Calculated properties

formula, functional, remark, "formation energy (against CH4(g), NH3(g) and H2(g)) [eV]"
CHNH2 adsorbed on Al/Ru-terminated RuAl(110), r2SCAN+rVV10//rev-vdW-DF2, the same calculation in rev-vdW-DF2 missed its lab check; the slab's lower magnetic state isn't used, 0.68